HSE06 hybrid DFT run on diamond cubic Si (Fd-3m), pair made of a substitutional N dopant and the O interstitial, in its lowest form at each charge (remark: a charge isn't stable at this strain) finished: change in formation energy at +2% biaxial strain in the (001) plane in the most favourable orientation (charge -1, Fermi level at the valence band top) = -63 meV
HSE06 hybrid DFT run on diamond-cubic Ge (Fd-3m), As on Ge's site next to P on Ge's site, in its lowest form at each charge (remark: the pair may not be bound; a charge isn't stable at this strain) finished: change in formation energy at +2% biaxial strain in the (001) plane in the most favourable orientation (charge +2, Fermi level at the valence band top) = 345 meV